NiPtCoMn (No. 47) (+1.5% biaxial strain in the (001) plane) was studied in vdW-DF2, where its density of states within about 0.2 eV of the Fermi level equals 1.069 states/eV per atom, its mean Fermi velocity equals 2.985 10⁵ m/s, its spin polarisation near the Fermi level equals -55.81 %, its largest spin moment on one atom equals 3.672 μB, its energy relative to the unstrained cell equals 2.292 meV/atom and its mean in-plane stress, positive in tension equals 2.083 GPa.